Simulation summary

When the gas-phase dissociative electron attachment e⁻ + RhCp(cod) → Rh(cod) + Cp⁻ (cod: 1,5-cyclooctadiene) is calculated with ωB97M-V//ωB97X-D3(BJ) (remark: not checked against measurements), the thermochemical threshold energy at 0 K is 2.15 eV.
We ran PBE0-D3(BJ)//ωB97X-D3(BJ) on the gas-phase ion-pair formation e⁻ + Ru(CO)4(CNMe) → Ru(CO)4⁺ + CNMe⁻ (as loosely held pieces) + e⁻ (CNMe: methyl isocyanide) (remark: not checked against measurements) and found that its thermochemical threshold energy at 0 K is 9.50 eV.
We ran ωB97M-V//ωB97X-D3(BJ) on the gas-phase DEA reaction SiHFBrI + e⁻ → SiHFBr + I⁻ (remark: not checked against measurements) and found that its thermochemical threshold energy at 0 K is 0.27 eV.
We ran PBE0-D3(BJ)//ωB97X-D3(BJ) on the gas-phase dissociative ionization e⁻ + SnH2(NMe2) → SnH2 + NMe2⁺ + 2 e⁻ (remark: not checked against measurements; a ground state's spin is unsure; the ion is taken intact, though it has a lower isomer) and found that its thermochemical threshold energy at 0 K is 10.28 eV.
When the polar dissociation of an isolated ZrClBr molecule to ZrBr⁺ and Cl⁻ by electron impact is calculated with r2SCAN-D4//ωB97X-D3(BJ) (remark: not checked against measurements), the thermochemical threshold energy at 0 K is 8.32 eV.
We ran r2SCAN-D4//ωB97X-D3(BJ) on the gas-phase dissociative ionization e⁻ + IrCp(OH2) → IrCp + H2O⁺ + 2 e⁻ (remark: not checked against measurements; a ground state's spin is unsure) and found that its thermochemical threshold energy at 0 K is 13.29 eV.
When the gas-phase DEA reaction H2NO + e⁻ → HNO + H⁻ is calculated with r2SCAN-D4//ωB97X-D3(BJ) (remark: not checked against measurements), the thermochemical threshold energy at 0 K is 2.28 eV.
We ran CCSD(T)//ωB97X-D3(BJ) on the gas-phase dissociative ionization e⁻ + InH2(SiMe3) → InH2⁺ + SiMe3 + 2 e⁻ (remark: not checked against measurements) and found that its thermochemical threshold energy at 0 K is 9.37 eV.